{"compound": "Y₃TiGa₁₂", "space_group": "P4/mmm", "system": "point defect Vac_Ga⁰ (site 2 of 5), 32-atom cell, from the pure elements", "method": "r2SCAN+D3(BJ)", "remark": "doubtful", "formation energy [eV]": 0.46}
{"compound": "ZrTa₂Ir₉", "space_group": "P4/mmm", "system": "point defect Ir_Ta⁰, 24-atom cell, from the pure elements", "method": "DFT-HSE06", "remark": "doubtful: it includes the strain energy of another functional's geometry", "formation energy [eV]": 4.70}